{"compound": "ScVAlC", "space_group": "P-6m2", "system": "-2% uniaxial strain along [11-20]", "method": "PBEsol", "density of states within about 0.2 eV of the Fermi level [states/eV per atom]": 0.513, "energy relative to the unstrained cell [meV/atom]": 4.012, "uniaxial stress, positive in tension [GPa]": -4.598}
{"compound": "Ta₂O₅", "space_group": "No. 12", "system": "+1.6% uniaxial strain parallel to [010]", "lab value": "unstrained Ta2O5 (phase not stated): density 8.2 g/cm³ (given as specific gravity)", "method": "PBEsol", "lattice constant a [Å]": 8.415, "lattice constant b [Å]": 6.833, "lattice constant c [Å]": 5.593, "density [g/cm³]": 5.957, "mean distance to the nearest neighbour [Å]": 1.877, "shortest distance from O to its first shell of neighbours [Å]": 1.853}
{"compound": "WTe₂", "system": "nanosheet", "method": "PBE0@PBE", "ionization energy [eV]": 5.19}
{"compound": "VRuSi", "space_group": "F-43m", "method": "LDA", "volume [Å³ per atom]": 14.9}
{"compound": "hexagonal diamond Si", "space_group": "P63/mmc", "lab value": "Si (Fd-3m): longitudinal speed of sound 9 km/s (293 K), transverse speed of sound 5.32 km/s (298 K, quasi-isotropic); Si (diamond, Fd-3m): Debye temperature 640 K (300 K)", "method": "PBEsol", "longitudinal speed of sound in a polycrystal [km/s]": 8.664, "transverse speed of sound in a polycrystal [km/s]": 5.101, "elastic Debye temperature [K]": 619.5}
{"compound": "AlGa₇P₆Sb₂", "space_group": "No. 6", "system": "-3% biaxial strain in (001), no Poisson relaxation", "method": "WC", "computed smallest direct gap [eV]": 0.176}
{"compound": "Fe₂BiScO₆", "space_group": "No. 146", "system": "FM", "method": "HSE06", "computed band gap [eV]": 0.00}
{"compound": "MgZnO2", "space_group": "R-3m", "lab value": "Mg0.5Zn0.5O (alloy): band gap 4.5 eV (film)", "method": "LDA", "computed band gap [eV]": 2.63}
{"compound": "HfGeO₄", "space_group": "No. 65", "method": "PBE", "static dielectric constant": 22.1}
{"compound": "AlCo", "space_group": "No. 166", "system": "(0001) in-plane biaxial strain of +1%", "method": "PBEsol", "magnetic moment [μB per atom]": 0.71}
{"compound": "Zn₄GeSiO₈", "space_group": "No. 82", "system": "+2% axial strain along [110] at fixed cross-section", "method": "HSE03", "computed smallest direct gap [eV]": 3.814}
{"compound": "VCl₂", "space_group": "No. 12", "method": "optB88-vdW", "largest spin moment on one atom [μB]": 2.506}
{"compound": "P₂TeO₈", "space_group": "No. 58", "system": "(001) in-plane biaxial strain of +3%", "method": "PBE", "lattice constant a [Å]": 7.251, "lattice constant b [Å]": 7.989, "lattice constant c [Å]": 5.146, "density [g/cm³]": 3.537, "mean distance to the nearest neighbour [Å]": 1.587, "shortest distance from O to its first shell of neighbours [Å]": 1.458}
{"compound": "Ti2NbAl5", "space_group": "Pmm2", "system": "-3% biaxial strain in the (100) plane, other dimensions held", "method": "WC", "density of states within about 0.2 eV of the Fermi level [states/eV per atom]": 0.462}
{"compound": "SnNb₂O₆", "space_group": "No. 164", "method": "SevenNet-0 (machine-learned potential)", "lowest optical phonon at the zone centre (negative if imaginary) [cm⁻¹]": 13.61}
{"compound": "CdI₂", "space_group": "No. 166", "lab value": "CdI2 (CdI2 type, P-3m1): shear modulus 8.51 GPa (298 K, Hill average from single-crystal constants, Brillouin scattering)", "method": "r2SCAN+rVV10", "shear modulus (Hill average) [GPa]": 9.45, "Young's modulus (Hill average) [GPa]": 24.27, "elastic constant C11 [GPa]": 45.57, "elastic constant C12 [GPa]": 17.12, "elastic constant C13 [GPa]": 8.46}
{"compound": "Sc2GaAlS6", "space_group": "Cm", "method": "PBEsol", "hole mass (harmonic mean over directions) [m_e]": 1.323}
{"compound": "Sn3SSe2", "space_group": "Immm", "system": "on the lattice of Pb3SSe2", "method": "PBE", "mean distance to the nearest neighbour [Å]": 3.047, "mean distance from the Sn site to its 6 nearest neighbours [Å]": 3.075}
{"compound": "Al3BP3Sb", "space_group": "P3m1", "system": "on the lattice of Ga3BP3Sb", "method": "PBEsol", "density of states within about 0.2 eV of the Fermi level [states/eV per atom]": 0.159}
{"compound": "AlGaIn₂O₆", "space_group": "No. 187", "method": "GW (G₀W₀@PBE)", "computed smallest direct gap [eV]": 3.360}
{"compound": "TaSSe", "space_group": "P-6m2", "method": "PBE+D3(BJ)", "volume [Å³ per atom]": 19.6}
{"compound": "Fe₃Li₂TeO₈", "space_group": "No. 186", "system": "(0001) in-plane biaxial strain of +0.75%", "method": "PBE", "magnetic moment [μB per atom]": 0.96}
{"compound": "WLa₂O₆", "space_group": "No. 121", "system": "(001) in-plane biaxial strain of -1%", "method": "PBEsol", "energy relative to the unstrained cell [meV/atom]": 1.392, "mean in-plane stress, positive in tension [GPa]": -1.177}
{"compound": "scacchite (MnCl₂)", "space_group": "No. 166", "method": "rev-vdW-DF2", "remark": "not the ground state", "volume [Å³ per atom]": 22.4}